We ran WC on a (11-20) film of CaPtAl2 (about 9 Å thick (on the ordered crystal's own axes), with In for the outermost Al) and found that its work function is 3.81 eV.
When the (11-20) surface plane of CaCu2Al (space group No. 160) (d_slab = 8.3 Å) is calculated with r²SCAN, the work function is 3.76 eV.
We ran HSE on the (110) surface of RhNi4 (space group I4/m) (4.0 Å film) (remark: doubtful) and found that its work function is 4.15 eV.
When the (11-20) surface plane of AlTiSiN (space group No. 186) (d_slab = 7.1 Å) is calculated with SOGGA (remark: doubtful: a label or description may not fit the structure that was computed), the work function is 3.55 eV.
We ran r2SCAN+SOC on the (001) surface of Ag3Sn4 (space group C2/m) (5.5 Å film) and found that its work function is 4.37 eV.
We ran HSE on the (110) surface plane of MnCo4 (space group No. 87) (d_slab = 11.6 Å) and found that its work function is 4.28 eV.
We ran WC on the (11-20) surface plane of LaPd2Ga (space group No. 166) (d_slab = 8.8 Å) and found that its work function is 3.82 eV.
We ran r²SCAN on the (010) surface plane of VNi2Ge (space group No. 11) (d_slab = 3.8 Å) and found that its work function is 4.57 eV.
We ran r2SCAN+D3(BJ)-ATM on the (110) surface plane of Zr2TiCu (space group No. 123) (d_slab = 10.8 Å) and found that its work function is 3.88 eV.
When the (311) surface plane of Cu3Au-type VIr3 (d_slab = 5.7 Å) is calculated with HSE, the work function is 4.73 eV.
We ran GGA-PBEsol on the (110) surface of Y4PtIn3 (space group P4/mmm) (7.5 Å film) and found that its work function is 3.68 eV.
When the (11-20) surface plane of Mg2Au4AgAl (space group No. 166) (d_slab = 9.1 Å) is calculated with GGA-PBEsol, the work function is 4.45 eV.
When the (100) surface plane of ScZr7 (space group No. 71) (d_slab = 7.8 Å) is calculated with GGA-PBEsol, the work function is 3.29 eV.
When the (110) surface plane of Hf2Zn2Ga (space group No. 65) (d_slab = 12.0 Å) is calculated with HSE12+SOC, the work function is 3.77 eV.
We ran HSEsol on the (10-10) surface plane of Sc4Rh2NiGa (space group No. 166) (d_slab = 6.5 Å) and found that its work function is 3.37 eV.
When the (110) surface of RuPt5Pd4 (space group P4/mmm) (7.7 Å film) is calculated with HSE, the work function is 5.37 eV.
When the (001) surface plane of zirconium ditelluride (ZrTe2) (space group No. 12) (d_slab = 14.5 Å) is calculated with HSE, the work function is 4.51 eV.
When the (0001) surface plane of C40 niobium digermanide (d_slab = 13.5 Å) is calculated with HSE, the work function is 4.32 eV.
We ran r²SCAN on the (11-20) surface plane of lanthanum ferrite (LaFeO3) (space group No. 167) (d_slab = 8.2 Å) and found that its work function is 4.19 eV.
When the (10-11) surface plane of Pd2CuSn4 (space group No. 166) (d_slab = 11.0 Å) is calculated with HSE, the work function is 4.40 eV.
When the (10-11) surface plane of V2Ru (space group No. 164) (d_slab = 10.7 Å) is calculated with HSE, the work function is 3.93 eV.
We ran GGA-PBEsol on a two-dimensional (2D) nanosheet of MgZnBi (remark: doubtful) and found that its work function is 3.93 eV.
When the (10-10) surface of TiRhAs (space group P-62m) (22.3 Å film) is calculated with GGA-PBEsol, the work function is 3.96 eV.
We ran GAM on the (010) surface plane of CeRuSn (space group No. 12) (d_slab = 9.5 Å) and found that its work function is 3.49 eV.
We ran GGA-PBEsol on the (11-20) surface plane of Ta2NbVN4 (space group No. 187) (d_slab = 4.3 Å) and found that its work function is 4.01 eV.
When the (10-10) surface of La3Rh2In3 (space group P-62m) (6.6 Å film) is calculated with vdW-DF-cx, the work function is 2.68 eV.
We ran rev-vdW-DF2 on a (100) surface slab of InSnBi (~9 Å thick, outermost In replaced by Tl) and found that its work function is 4.12 eV.
We ran r²SCAN on the (101) surface plane of CaAu4Ag2 (space group No. 139) (d_slab = 4.3 Å) and found that its work function is 4.90 eV.
When the (100) surface plane of Au2Ag2SnBi (space group No. 107) (d_slab = 4.1 Å) is calculated with r²SCAN, the work function is 3.74 eV.
When the (100) surface plane of NiAuSn2 (space group No. 59) (d_slab = 3.8 Å) is calculated with r²SCAN, the work function is 4.57 eV.
We ran HSE12s on a (101) surface slab of Nb2Pt (~12 Å thick, outermost Nb replaced by Ta) and found that its work function is 4.53 eV.
When the (110) surface plane of RhAg3Zn4 (space group No. 123) (d_slab = 4.3 Å) is calculated with HISS, the work function is 4.36 eV.